Simulation summary

compound	case	theory	remark	Ga 1s XPS binding energy shift (initial-state approximation) referenced to the mean of all Ga sites in the defect-free film [eV]	change in the atom's initial-state Ga 1s binding energy on introducing the defect [eV]
amorphous gallium zinc oxide with an atomic Ga:Zn ratio of 5:1	Ga atom (bonded to 4 O; 2.27 Å from the defect) at an O vacancy (charge +2; the missing O was bonded to 3 Ga; nearest metals Ga at 2.3 Å, Ga at 2.3 Å, Ga at 2.6 Å, Ga at 2.8 Å and Ga at 3.5 Å)	r²SCAN	not checked against measurements; a learned potential made the glass; without the cell's charged background, about 0.2 eV higher per unit of positive charge; with the core hole its sign may differ	0.34	0.16
amorphous InGaZnO4	Ga atom (bonded to 5 O; 4.00 Å from the defect) at an O vacancy holding one H (charge +1; as H on metal; the missing O was bonded to 1 Ga and 3 Zn; nearest metals Zn at 1.8 Å, Zn at 1.9 Å, Zn at 2.6 Å, Ga at 3.0 Å and In at 3.4 Å)	r²SCAN	not checked against measurements; a learned potential made the glass; without the cell's charged background, about 0.2 eV higher per unit of positive charge; with the core hole its sign may differ	0.08	-0.03
amorphous In-Ga-Zn-O (In:Ga:Zn = 2:2:1)	Ga atom (bonded to 4 O; 2.78 Å from the defect) at interstitial H (charge -1; as H on metal; nearest metals In at 1.8 Å, In at 2.0 Å, Ga at 2.8 Å, In at 3.1 Å and Zn at 3.2 Å)	r²SCAN	not checked against measurements; a learned potential made the glass; usually not the lowest form at this charge; without the cell's charged background, about 0.2 eV higher per unit of positive charge; with the core hole its sign may differ	0.52	0.06
amorphous Ga2O3	Ga atom (bonded to 5 O; 2.84 Å from the defect) at interstitial H (charge -1; as a hydroxyl; nearest metals Ga at 2.4 Å, Ga at 2.4 Å, Ga at 2.5 Å, Ga at 2.8 Å and Ga at 3.2 Å)	r²SCAN	not checked against measurements; a learned potential made the glass; metals trap two of the electrons, and in HSE06 such forms are almost never as stable as charge +1; includes a lasting rearrangement of the glass; without the cell's charged background, about 0.2 eV higher per unit of positive charge; with the core hole its sign may differ	0.52	-0.01
amorphous In-Ga oxide (In:Ga = 1:1)	Ga atom (bonded to 4 O; 1.81 Å from the defect) at an O vacancy (charge 0; the missing O was bonded to 3 In and 1 Ga; nearest metals Ga at 1.8 Å, In at 1.8 Å, In at 2.2 Å, In at 2.5 Å and Ga at 3.3 Å)	r²SCAN	not checked against measurements; a learned potential made the glass; with the core hole its sign may differ	0.56	0.28
amorphous gallium zinc oxide with an atomic Ga:Zn ratio of 1:1	Ga atom (bonded to 4 O; 2.70 Å from the defect) at an O vacancy (charge +2; the missing O was bonded to 2 Ga and 1 Zn; nearest metals Zn at 2.7 Å, Ga at 2.7 Å, Ga at 3.1 Å, Zn at 3.7 Å and Ga at 3.8 Å)	r²SCAN	not checked against measurements; a learned potential made the glass; without the cell's charged background, about 0.2 eV higher per unit of positive charge; with the core hole its sign may differ	0.68	0.37
amorphous In-Ga-Zn-O (In:Ga:Zn = 1:3:6)	Ga atom (bonded to 4 O; 3.88 Å from the defect) at interstitial H (charge -1; as H on metal; nearest metals Zn at 1.6 Å, Zn at 1.7 Å, Zn at 2.7 Å, Zn at 3.0 Å and Zn at 3.0 Å)	r²SCAN	not checked against measurements; a learned potential made the glass; usually not the lowest form at this charge; without the cell's charged background, about 0.2 eV higher per unit of positive charge; with the core hole its sign may differ	-0.41	-0.18
amorphous In-Ga-Zn-O (In:Ga:Zn = 4:1:1)	Ga atom (bonded to 5 O; 3.56 Å from the defect) at interstitial H (charge -1; as H on metal; nearest metals In at 1.8 Å, In at 2.5 Å, In at 2.9 Å, Zn at 3.3 Å and Zn at 3.5 Å)	r²SCAN	not checked against measurements; a learned potential made the glass; usually not the lowest form at this charge; includes a lasting rearrangement of the glass; without the cell's charged background, about 0.2 eV higher per unit of positive charge; with the core hole its sign may differ	-0.15	-0.10